Calculated properties

| crystal | symmetry | system | experiment | method | remark | result |
|---|---|---|---|---|---|---|
| Ba2ScGaO4F2 | I4/mmm | - | - | DFT-LDA | - | effective mass of electrons 0.50 m_e |
| C14 Mg2Y | P63/mmc | neutral missing yttrium atom (v_Y), 36-atom supercell | - | r2SCAN meta-GGA | - | mean outward displacement of first-shell atoms from the defect site 0.018 Å; displacement d_max of the most displaced host atom 0.102 Å |
| scheelite-type SrMoO4 | I41/a | neutral Sr vacancy, 24-atom cell | - | LAK | - | total spin moment m_s of the cell 2 μ_B; maximum local spin moment 0.522 μ_B |
| rock-salt YS | Fm-3m | (001) surface, 16.6 Å film | - | GGA-PBE | - | density of electronic states g(E) within roughly 0.2 eV on either side of the Fermi level 0.408 states/eV per atom |
| SiGeC2 | P-4m2 | (100) surface, 4.7 Å film, hydrogen-capped | - | GGA-PBEsol | - | ionization potential 4.92 eV |
| W2MoS5Se | Cm | - | - | PBE+D3(BJ) | - | a-axis lattice constant 12.30 Å; b 3.175 Å; lattice parameter c 9.540 Å; calculated density 7.327 g/cm^3; average nearest-neighbour interatomic distance 2.416 Å; angle β between the conventional lattice vectors a and c 121.2 ° |
| rock salt MgSe | Fm-3m | - | MgSe (zinc blende, F-43m): band gap = 4.05 eV (300 K) | HSE06@PBE | - | computed largest energy gap near the Fermi level 2.679 eV; computed E_LUMO − E_HOMO 2.679 eV |
| Pd2GaSb | Pmn21 | (100) surface, film thickness 5.6 Å | - | GGA-PBE | - | computed band gap 0.00 eV |
| Rb2CdCl4 | I4/mmm | - | - | HSE06 hybrid DFT | - | computed band gap 4.64 eV |
| pyrite-type PdSb2 | - | (001) surface, film thickness 12.9 Å | - | vdW-DF-C09 | doubtful: it includes the strain energy of another functional's geometry | surface energy σ 0.96 J/m² |
| SnPb2CGe2 | C2 | - | - | r²SCAN+D3(BJ) | - | density of electronic states g(E) within roughly 0.4 eV on either side of the Fermi level 0.213 states/eV per atom |
| In2GaAlP4 | Cm | neutral phosphorus on the gallium site (P_Ga) (site 1 of 2), 32-atom supercell | - | GGA-PBE | - | computed E_LUMO − E_HOMO 0.000 eV |
| Ni2B | I4/mcm | (101) surface, 8.0 Å film | - | GGA-PBEsol | - | density of electronic states g(E) within roughly 0.2 eV on either side of the Fermi level 0.615 states/eV per atom |
| Ni2Ge | P63/mmc | (10-10) surface, film thickness 3.4 Å | - | GGA-PBEsol | - | vacuum work function 4.64 eV |
| ordered Cd0.5Zn0.5S | R3m | - | - | PET-OMat-S (machine-learned potential) | - | formation energy per atom -0.70 eV atom⁻¹ |
| zinc blende Si0.5Ge0.5 | F-43m | (110) surface, H-passivated thin film, t = 5.9 Å | - | PW91 | - | ionization potential 4.77 eV |